DFT results

Compound & Functional & Remark & Forward activation barrier from the adsorbed reactant [eV] \\
\hline
elementary step TiNCl2* → TiCl2* + N* over the TiN(100) facet terminated by both nitrogen and titanium & r2SCAN+rVV10//rev-vdW-DF2 & the same calculation in rev-vdW-DF2 missed its lab check & 2.98 \\